First-principles data

B2GP-PLYP-D3(BJ)//ωB97X-D3(BJ) gives the gas-phase dissociative electron attachment e⁻ + Al(iBu)Cl2 → Al(iBu)Cl + Cl⁻ (remark: not checked against measurements) a 0 K thermochemical limit for the reaction of 1.53 eV.